Calculated properties

According to r2SCAN + spin-orbit coupling, Y3NTe3 (P21/c) has a valence-band spin splitting of 0.00 meV, an α (VB spin splitting) of 0.00 eV Å, a conduction-band spin splitting of 0.00 meV and a CB spin-splitting coefficient α of 0.00 eV Å.

According to r2SCAN meta-GGA, In3Ag2Ba (C2/m) has an orbital-resolved DOS at E_F for Ba 5d (eV⁻¹ per Ba atom) of 0.48, an orbital-resolved DOS at E_F for Ag 4d (eV⁻¹ per Ag atom) of 0.051, an orbital-resolved DOS at E_F for In 5s (eV⁻¹ per In atom) of 0.060 and an orbital-resolved DOS at E_F for In 5p (eV⁻¹ per In atom) of 0.42.

At the r2SCAN meta-GGA level, FeMnNbTi (P4mm) shows a (ρλ)_max (worst transport axis) of 31.2 ×10⁻¹⁶ Ω m².

At the HSE06 hybrid DFT level, CrMgLiF6 (P-31c) shows a calculated smallest direct gap of 5.97 eV.

According to r2SCAN+rVV10, C12H10O2PbS2 (P21/c) has an elastic stiffness constant C11 of 86.4 GPa, an elastic stiffness constant C12 of 23.8 GPa, an elastic stiffness constant C13 of 9.5 GPa, an elastic stiffness constant C22 of 46.7 GPa, an elastic stiffness constant C23 of 23.8 GPa and an elastic stiffness constant C33 of 27.7 GPa.

According to HSE06 hybrid DFT, SrSbSe3 (P212121) has a calculated bandgap energy of 0.9 eV.

According to r2SCAN+rVV10, AlMgAg2Se4 (I-4) has a CIELAB lightness L* of 42, a color coordinate a* of 2, a b* of -9 and a C*_ab of 9.

At the r2SCAN+rVV10 level, the 121Sb Mössbauer resonance in Cd2Ba5Sb4O2 (C2/m) shows a ⟨δ⟩ relative to InSb of 0.62 mm/s.

At the r2SCAN meta-GGA level, SnPt5Ge (P4/mmm) shows a zz component of the Sn electric-field-gradient tensor in its principal axis system of 0.62 ×10²¹ V/m², a quadrupole asymmetry parameter for tin of 0.00, a zz component of the Ge electric-field-gradient tensor in its principal axis system of 1.30 ×10²¹ V/m², a quadrupole asymmetry parameter for germanium of 0.00, a Ge quadrupolar coupling constant C_Q (absolute value) of 6.18 MHz and a Ge NQR frequency ν_NQR (highest line) of 1.03 MHz.

According to r2SCAN meta-GGA, strontium dodecaaluminate (P63mc) has an electron effective mass in the ab plane of 0.42 mₑ and a c-axis electron effective mass of 0.55 mₑ.

According to r2SCAN meta-GGA, InAu3Ag4 (Immm) has an interband part of Im ε(ω) at a photon energy of 3 eV of 5.3 and an interband part of Im ε(ω) at a photon energy of 5 eV of 3.8.

At the r2SCAN meta-GGA level, InBa2Ge3 (Cm) shows a CIELAB lightness L* of 71, a color coordinate a* of -2, a b* of -2 and a C*_ab of 3.